Computed values

With TASK, we obtain for N on O's site near the interface of amorphous Al2O3 on β-Ga2O3(-201) (3.3 Å into the β-Ga2O3 from interface 1) (remark: one site in one model; one charge is only metastable; includes a wider rearrangement of the stack; an unsure charge correction; the same calculation in HSE06 missed its lab check) a charge transition level (CTL) +5/+4 with the β-Ga2O3 VBM set to zero of -0.38 eV.